the Boltzmann equation for a metal (r2SCAN, scaled by Ziman's formula, with PBEsol's spin-orbit correction) gives ZrTa2B6 (#191) (spin-orbit: if heavy) a Ziman resistivity ρe-ph at T = 77 K (r²SCAN plus SOC correction, if any) of 0.86 μΩ·cm.
r2SCAN gives HfNiSi (#216) a ΔEf of -0.8 eV atom⁻¹.
r2SCAN gives Ba3LaAlGeO8 (#4) a lattice thermal conductivity along the most conductive direction at 300 K (r2SCAN) of 1.14 W/(m·K).
PBEsol predicts that Ca2Cu3Zn8Al6 (R-3m) has a modulus of elasticity in shear of 56 GPa and a Young's modulus (Y) of 139 GPa.
r2SCAN gives Zr4O7(O2) (#1) a bulk elastic modulus of 200 GPa.
r2SCAN predicts that NiSn3 (P63/m) has a ΔEf of 0.1 eV atom⁻¹.
HSE06, on the structure from r2SCAN+rVV10, of the electrons alone, at long wavelengths predicts that Mg3VS4 (#221) has an index of refraction of 2.331 and a birefringence Δn of 0.000.
r2SCAN predicts that HfSn2O6 (#136) has a density ρ of 7.69 g/cm3, a signed distance to the hull of all other phases (positive above) of 34 meV per atom and a cohesive energy of 5.80 eV atom⁻¹.
Boltzmann equation in r2SCAN gives Ca3CdO4 (#221) (temperature: 300) an orientationally averaged κ_lat at 300 K from r2SCAN of 12.4 W/(m·K), a lowest principal lattice thermal conductivity at 300 K from the phonon Boltzmann equation with r2SCAN force constants of 12.40 W/(m·K), an anisotropy factor κ_lat(max)/κ_lat(min) at T = 300 K from the BTE with the r2SCAN meta-GGA of 1.00, a mean phonon Γ/ω at 300 K (r2SCAN BTE) of 2.60 % and a fraction of the phonon thermal conductivity carried by interband tunneling at 300 K (r2SCAN BTE) of 4.00 %.
PBEsol, Reuss's bound at 300 K gives beta1-NiZn (P4/mmm) a BR (300 K, PBEsol) of 162.7 GPa.
PBEsol predicts that Zr2Mo2SiC3 (#194) has a magnetization M of 0.0 μB/atom.
r2SCAN+rVV10 gives HfGeSi (#43) a current spin polarization (I_maj − I_min)/(I_maj + I_min) of 0.00 %, a vF (rms) of 8.90 10⁵ m/s, a smallest principal value of the plasma frequency tensor of 5.72 eV, a ρλ product of 12.9 10⁻¹⁶ Ω m², a ρ0λ along the optimal transport axis of 10.9 10⁻¹⁶ Ω m² and a highest ρλ among the transport axes of 14.8 10⁻¹⁶ Ω m².